First-principles data

DFT (r2SCAN) run on Ca1 Mg1 N4 Zr2 [I-4m2, tetragonal] finished: theoretical density = 5.09 g cm⁻³, decomposition energy (negative if stable) = 80 meV/atom, cohesion energy = 5.90 eV atom⁻¹
DFT (r2SCAN) run on B2 F2 O5 Sc2 [I-42m, tetragonal] finished: theoretical density = 2.98 g cm⁻³, decomposition energy (negative if stable) = 103 meV/atom, cohesion energy = 6.62 eV atom⁻¹